Calculated properties

We ran r2SCAN meta-GGA on Cl grain-boundary diffusion in fcc Cu along the Σ5 (310)[001] symmetric tilt boundary (remark: this method missed its lab check) and found that its Em(Cl_Cu–V_Cu) along [001] is 1.09 eV, its Em(Cl_Cu–V_Cu) along [1-30] is 1.35 eV, its diffusion barrier of the Cl interstitial or interstitialcy along [001] is 0.61 eV and its diffusion barrier of the Cl interstitial or interstitialcy along [1-30] is 1.05 eV.